First-principles data

With r²SCAN, we obtain for CaGeTe2 (P4/mmm) a calculated band gap of 0.79 eV.
With HSE, we obtain for Fe2Co3Mn4 (C2/m) a calculated band gap of 0.00 eV.
Calculations on Ti2SiAsTe2 (P-4m2) with rVV10 yield a calculated band gap of 0.00 eV.
Calculations on ScFeAl2 (Cmcm) (spins alternating (001) planes) with r²SCAN yield a calculated band gap of 0.00 eV.
With HSE, we obtain for Ga2F3 (C2/m) (at 8 GPa) a calculated band gap of 2.85 eV.
With HSE12, we obtain for EuCu2Ga2 (P4/nmm) a calculated band gap of 0.00 eV.
Calculations on RuPd2NiSi4 (Pm) (+0.5% uniaxial strain along [010]) with HSE yield a calculated band gap of 0.00 eV.
With GLLB-SC, we obtain for C4H5N3O2 (P1) (at 6 GPa) a calculated band gap of 2.68 eV.